Computed values

- Cu(111) deposited on Sr-terminated SrHfO3(010) (orthorhombic perovskite type): r²SCAN+rVV10 (remark: this method failed a lab check: a work of adhesion's change between two substrates) work of separation 1.13 J/m^2, work of adhesion Wad (at most 2γ_metal) 1.13 J/m^2, equilibrium contact angle 113 deg
- NdNiGe3 (Cmmm, orthorhombic): r²SCAN formation energy per atom -0.63 eV atom⁻¹
- Ag(111) deposited on MgAl2O4(001) (spinel type): r²SCAN+rVV10 with HSE06 band edges n-type Schottky barrier 3.30 eV
- NiSi2(111)/1L-ZrNCl contact: r²SCAN+rVV10 with HSE06 band edges (remark: this method failed a lab check: a barrier's change between two contacts, against spectra) n-type Schottky barrier 0.257 eV, p-type Schottky barrier 2.62 eV
- rhombohedral RbLaS2(0001)/hexagonal MoSe2(0001): r²SCAN+rVV10 with HSE06 band edges VBO (RbLaS2 − MoSe2) 0.692 eV, CBO (RbLaS2 − MoSe2) 2.72 eV
- Fe2P-type Pd2Si(11-21)/rhombohedral Ga2O3(01-12) interface: r²SCAN+rVV10 (remark: this method failed a lab check: work of separation) work of separation 1.71 J/m^2
- I-42m Ag2ZnSnS4(001) on Pnma Sb2S3(100): r²SCAN+rVV10 with HSE06 band edges VBO (Ag2ZnSnS4 − Sb2S3) 0.743 eV, CBO (Ag2ZnSnS4 − Sb2S3) 0.283 eV
- P42/nmc ZrO2(001) on F-43m InP(100), fit 2: r²SCAN+rVV10 shortest nearest-neighbor distance across the interface 1.65 Å
- monoclinic Pd5B2(100)/cubic GaP(110) interface: r²SCAN+rVV10 shortest nearest-neighbor distance across the interface 2.33 Å, potential step due to the interface dipole 0.0251 eV
- tetragonal FePt(101)/rutile-type CoF2(101) interface: r²SCAN+rVV10 (remark: this method failed a lab check: work of separation) work of separation 1.51 J/m^2
- AlxGa1−xN (x = 0.75)/AlxGa1−xN (x = 0.25) interface grown on Al0.9375Ga0.0625N(10−10): HSE06 with spin–orbit coupling (remark: this method failed a lab check: barrier for holes) VBO (Al0.75Ga0.25N − Al0.25Ga0.75N) -0.452 eV
- Cmc21 Ge2ON2(110) on P63/mmc MoS2(0001): r²SCAN+rVV10 work of separation 0.333 J/m^2, shortest nearest-neighbor distance across the interface 2.70 Å, potential step due to the interface dipole 0.666 eV